Computed values

We ran ωB97M-V/C-PCM//B3LYP-D4 on the cleavage of the Ti-O bond in TiF$_{3}$-OSi(OH)$_{3}$ (a model cluster for Ti silicate) by aqueous HCl (extra explicit H2O: 3, etchant: 1 mol/L, preassociated, pathway: metal binds incoming ligand first) (remark: this method missed its lab check; rough, as its top isn't a saddle; the metal has fewer neighbors than in many solids, so may react far more easily than its film; the metal may hold too few waters; ωB97M-V's barriers on metals are below measured ones; forms with a further bridge, which can be much lower, were left out) and found that its ΔG‡(25 °C, largest rise from reactants or any earlier minimum) is 48.7 kJ mol⁻¹ and its common logarithm of the transition-state theory (TST) rate per bond per second with 1 molar pre-associated etchant at 25 °C is 4.3.
When the (S$_\text{Ge}$–V$_\text{Ge}$) defect complex in alpha-Ge (spin state with total moment 1 μB for defect charge -1 and 0 μB for defect charge -2) is calculated with HSE06 + one-dimensional multiphonon theory (remark: less sure for a partly filled level; depends on the cell's size; from an extrapolated curve; other routes probably dominate; such values missed their lab check badly, and real capture can be far faster), the direct multiphonon-emission cross section for conduction-band electron capture at room temperature, q = -1 is 2e-18 cm², the direct multiphonon-emission cross section for conduction-band electron capture at 150 K, q = -1 is 2.2e-20 cm², the direct multiphonon-emission cross section for conduction-band electron capture at 450 K, q = -1 is 1.4e-17 cm², the C$_{n}$ (300 K, direct multiphonon capture, defect charge q = -1 before capture) is 5.1e-11 cm³/s, the local Arrhenius activation energy of the electron-capture cross-section σ$_{n}$ at about 300 K, trap charge -1 before capture is 0.14 eV and the direct NMP hole capture cross section, 300 K, charge state -2 is 4e-23 cm².
We ran PBEsol ΔSCF on r2SCAN+rVV10 geometries on a Si atom (bonded to 3 H, and to 3 Ru of the surface) of intact adsorbed SiH2 on Ru(0001) fully covered with fcc-site H (adsorbed at a surface density of 0.99 × 10¹⁴ per cm²) (remark: its lab check passed, but had no case like this; a bond of the surface opens) and found that its Si 2p3/2 binding energy (referenced to the Fermi level, calibrated to one measured line) is 99.65 eV.
When an ordered monolayer of the phosphonic acid C7H9O3P (R-PO(OH)2 → RPO3H* + ½ H2, R = benzyl) on clean Ta(110) single-crystal surface (coverage 4.35 molecules nm⁻², 2 per surface cell) is calculated with rev-vdW-DF2 (remark: this kind of calculation missed its lab check; such tilts were far too large), the mean tilt angle θ of the tails relative to the surface normal is 34 °.
We ran r2SCAN+rVV10 with HSE06 band edges on C$_\text{Al}$ in Al$_{4}$Sb$_{3}$As [P$\bar{4}$3m, No. 215] (chemically ordered alloy, elemental reservoirs (Δμ$_{i}$ = 0 for all species)) (remark: not checked against measurements) and found that its formation energy with the Fermi level at midgap is 4.85 eV and its thermodynamically stable charge state at E$_{F}$ = E$_{VBM}$ + E$_{g}$/2 is 1 e.
When an O vacancy with added 2 H near the interface of amorphous Al2O3 on bixbyite In2O3(001) (0.1 Å into the amorphous Al2O3 from interface 1) is calculated with HSE06 (remark: one site in one model; includes a wider rearrangement of the stack; the passivant doesn't stay bonded at the defect; the defect moves or rebonds away from this site; an unsure charge correction; not checked against measurements), the binding energy (positive if bound) relative to 2 separate atoms of interstitial H 4.9 Å into the amorphous Al2O3 (Fermi level at the CBM of bixbyite In2O3) is 0.81 eV.
When the decomposition of adsorbed AlCl₃ to adsorbed AlCl₂ and adsorbed Cl on aluminum-terminated Al₃Ti(110) with 17.1 preadsorbed aluminum atoms per square nanometer (surface cell area 1.4 nm²) is calculated with harmonic transition-state theory on RPBE//rev-vdW-DF2 (remark: may be too fast, as any rise to the separated fragments isn't counted), the log10 of the fraction of gas-phase collisions with the surface that lead to reaction at 300 °C is -0.6.
When an As vacancy near the interface of pseudomorphic Al0.25Ga0.75As on GaAs(001) (3.5 Å into the GaAs from interface 1, at a site bonded to 4 Ga) is calculated with r2SCAN (remark: one site in one model; a metastable level in HSE06; the same calculation in HSE06 missed its lab check), the (+1/0) charge transition level above the VBM of GaAs is 0.48 eV and the (0/-1) charge transition level above the VBM of GaAs is 0.42 eV.
When an In atom (with a share of the trapped electrons; neighbours O at 2.12, 2.19, 2.21 and 2.49 Å; nearest metal In at 2.70 Å; 3.76 Å from the defect) at interstitial H (charge -1; as a hydroxyl; nearest metals Ga at 2.4 Å, Ga at 2.5 Å, In at 2.6 Å, Ga at 2.8 Å and In at 3.2 Å) in amorphous In-Ga-Zn-O (In:Ga:Zn = 2:3:1) is calculated with LAK ΔSCF on r2SCAN geometries (remark: not checked against measurements; a learned potential made the glass; the structure isn't a minimum in HSE06; metals trap two of the electrons, and in HSE06 such forms are almost never as stable as charge +1; without the cell's charged background, about 0.2 eV higher per unit of positive charge), the In 3d XPS binding energy shift vs. the mean over In atoms in the defect-free film is -0.26 eV.
When the (B$_\text{Al}$–Zr$_\text{Al}$) defect complex in w-AlN (charge -1, spin 1, about Cs symmetry, nucleus: N with 4 Al at 1.87 to 1.91 Å, 3.74 Å from the atom with the most spin, mean of 2 alike) is calculated with PBEsol on HSE06 geometries (remark: sensitive to the k-mesh), the ¹⁴N isotropic hyperfine coupling constant is 11.2 MHz, the nitrogen-14 anisotropic hyperfine parameter (A∥ − a)/2 is 0.66 MHz, the ¹⁴N quadrupole coupling constant e²qQ/h is 0.31 MHz and the N↑ − N↓ in the atom's Voronoi cell is 0.044 electrons.
When the (Ga$_\text{Si}$–Cr$_\text{i}$) defect complex in c-Si (charge 0, spin 5/2, about C3v symmetry, nucleus: Si with 3 Si at 2.34 to 2.39 Å, 1 Ga at 2.47 Å and 1 Cr at 2.74 Å, 2.74 Å from the atom with the most spin, mean of 3 alike) is calculated with PBEsol on HSE06 geometries (remark: the isotropic part lacks core polarization), the isotropic HFCC of ²⁹Si is 1.47 MHz and the anisotropic ²⁹Si hyperfine constant b (A∥ = a + 2b) is -1.86 MHz.
When CuLaP$_{2}$S$_{6}$ monolayer, CuInP$_{2}$S$_{6}$ structure type (homogeneous polarization reversal with the lattice held fixed) is calculated with PBEsol (remark: not checked against measurements), the switching barrier is 214.40 meV per 10-atom cell.